Calculated properties

CdSiAs₂ (Ama2) by MACE-MPA-0 (machine-learned potential) → bulk modulus 53 GPa